When Si-for-Ti substitution at the (011) twin boundary of C54-TiSi2 (0.88 nm⁻² solute, setting a < b < c) is calculated with PBEsol (remark: not checked against measurements), the energy of segregation from the same kind of site in bulk TiSi2 to the most stable site (negative if bound) is -0.80 eV.